Calculated properties

Sb2F7 in P2_1/m
functional: r2SCAN meta-GGA
net magnetic moment: 0.0 μB per atom

Zr2HfMg2 in R-3m
functional: r2SCAN meta-GGA
net magnetic moment: 0.0 μB per atom

Sn3Ce in Pm-3m
functional: r2SCAN meta-GGA
remark: the magnetic order is undecided
net magnetic moment: 0.3 μB per atom

Pt2Y2O7 in Fd-3m
functional: r2SCAN+rVV10
net magnetic moment: 0.0 μB per atom

Ho3GeSi4 in P-62c
functional: r2SCAN meta-GGA
remark: 4f moments left out
net magnetic moment: 0.0 μB per atom

Ba16Mn7SnO32 in C2/m
functional: r2SCAN+U
remark: the magnetic order is undecided
net magnetic moment: 0.1 μB per atom

cadmium stannate in Pbam
functional: r2SCAN meta-GGA
net magnetic moment: 0.0 μB per atom

TiNi2Te3 in P2_1/m
functional: r2SCAN+rVV10
remark: the magnetic order is undecided
net magnetic moment: 0.0 μB per atom

Bi4GeTe7 in P-3m1
functional: HSE06+D3
net magnetic moment: 0.0 μB per atom

GaCo4Mn2Ge in R-3m
functional: r2SCAN meta-GGA
net magnetic moment: 1.2 μB per atom

CrCu16Sr7O24 in Cm
functional: r2SCAN meta-GGA
net magnetic moment: 0.0 μB per atom

Ta2ThO7 in Cmcm
functional: r2SCAN meta-GGA
net magnetic moment: 0.0 μB per atom